Calculated properties

BrHN2Sr4 (space group R-3m, no. 166), neutral H vacancy, 32-site supercell
functional: r²SCAN
net spin magnetic moment per cell: 1 Bohr magnetons
largest local spin magnetic moment μ_spin: 0.027 Bohr magnetons

Mo2CoNi (space group I4/mmm)
functional: r²SCAN
unit-cell parameter a: 3.744 Å
lattice constant c: 7.400 Å

OsRuP4 (space group P2/m)
functional: HLE17
average electron effective mass: 0.78 m_e

Na5MoNO4 (space group Cmcm), C substituting for N, 1 in 4
functional: RS-DDH
net spin magnetic moment per cell: 1 Bohr magnetons

LaTi2Ir2 (space group I4/mmm), neutral Ti interstitial, 25-atom cell, from the pure elements
functional: HSE
remark: doubtful: it includes the strain energy of another functional's geometry
formation energy E_f: 1.86 eV

BaF6KV (space group P3m1, no. 156)
functional: HSE
remark: doubtful
computed maximum gap around the Fermi energy: 3.640 eV

CuGa5Te8 (space group C2, no. 5), substitutional Se on the Te site (site 1 of 4), 1 in every 24 substituted
functional: HSE
computed maximum gap around the Fermi energy: 0.765 eV
computed E_gap (HOMO-LUMO): 0.765 eV

RbCl2 (space group I4/mmm), neutral Rb vacancy, 30-atom cell, Rb-rich
functional: HSE
remark: doubtful: it includes the strain energy of another functional's geometry
formation energy E_f: 5.62 eV

ordered In0.75Ga0.25P0.25As0.75 (space group P3m1, no. 156), (11-20)-oriented surface, t_film = 6.3 Å
functional: PBEsol+D3(BJ)
ionization energy: 5.26 eV

KH (space group Fm-3m), Rb substituting for K, 1 in 16
functional: r²SCAN
unit-cell parameter a: 5.677 Å
avg. dopant–NN distance (6 neighbors): 2.907 Å
volumetric strain based on volume per atom: 1.266 %

LaSiZr (space group P4/nmm, no. 129)
functional: HSE
D(E) averaged from about 0.2 eV below to about 0.2 eV above EF: 0.912 states/eV per atom

GeHfO8Si2 (space group Cmm2, no. 35), (1 0 0)-oriented surface, t_film = 9.2 Å
functional: HSE
conduction band minimum below the vacuum level: 5.19 eV